First-principles data

When KAgNpTe3 [Cmcm] is calculated with r2SCAN+rVV10, the abs(m_spin) on Np (SOC) is 3.18 μB.
We ran r2SCAN+U on MnNpBr5 [C2/c, No. 15] and found that its abs(m_spin) on Mn (SOC) is 4.45 μB, its abs(m_spin) on Np (SOC) is 3.67 μB and its total spin moment (SOC included) is 8.88 μB per formula unit.